Formula	Space group	Case	Method	Remark	Result	observed
plumbic chloride	C2/c, #15	pressurized to 3 GPa	LDA+SOC	without LO-TO splitting	highest Γ-point phonon frequency 342 cm-1	-
CaF2	Fm-3m	+1% biaxial strain in the (110) plane	LDA	-	ΔE vs. the undeformed cell 1.332 meV per atom; average in-plane stress (tensile positive) 1.630 GPa	-
Hf2ZrVZn2Ga2	C222, #21	-	SOGGA	-	formation energy per atom -0.3 eV per atom	-
NaLiIn2Te4	I-4, #82	[001]–[100] shear strain: +3%	r²SCAN	-	static k value 9	-
MgZnO2	P3m1, #156	under uniaxial strain of +4.5% in the [0001] direction, other dimensions fixed	HSE06	-	calculated bandgap energy 3.3 eV	Mg0.5Zn0.5O (alloy): band gap = 4.5 eV (film)
K2Tl3InBr6	C2, #5	+1.5% (001) biaxial strain	r²SCAN	-	frequency of the lowest Γ-point optical mode (negative values denote imaginary frequencies) 16.51 cm-1; orientationally averaged electronic relative permittivity ε_r,∞ 3.857; n_avg (long-wavelength limit, mean over directions) 1.964	-
Rb2AuBi	Cmcm, #63	-	HSE06	-	calculated E_g^dir 1.296 eV	-
Rb2CaI3Cl	Immm, #71	-	DD-r²SCANH	-	calculated bandgap energy 6.5 eV	-
Hf3ZrC4	P4/mmm, #123	-	r²SCAN	-	room-temperature resistivity 15 micro-ohm cm	-
VW	Fd-3m	-	PET-OMat-S (machine-learned potential)	-	atomic volume 15 Å³ per atom	-
NaAg3ZrSe4	P-43m, #215	-	r²SCAN	without LO-TO splitting	highest Γ-point phonon frequency 269 cm-1	-
ω-elemental iron	-	-	revTPSS	-	net magnetization 2.5 μ_B/atom	Fe (bcc, Im-3m): saturation moment per atom = 2.2 μB (0 K)
Cr2Rh	Fd-3m	-	PBEsol	-	frequency of the lowest Γ-point optical mode (negative values denote imaginary frequencies) 157.0 cm-1	-
Mg2S3O	P21, #4	-	r²SCAN+D3(BJ)-ATM	-	orientationally averaged electronic relative permittivity ε_r,∞ 5.148; n_avg (long-wavelength limit, mean over directions) 2.269	-
V2W2CN	I-4m2, #119	-	WC	-	electronic density of states near the Fermi level (within about 0.2 eV) 0.472 states/eV per atom	-
Hf2N2Se	P63/mmc	-	LDA	-	electron effective mass 0.42 m0	-